Calculated properties

With scalar-relativistic r²SCAN, we obtain for the C–Ir pair (neutral atoms, isolated) (zero of energy at infinitely separated atoms, lowest electronic state obtained) (remark: not checked against measurements; lacks spin-orbit coupling, which matters here) a two-body interaction energy at 1.4 Å separation of -4.589 eV.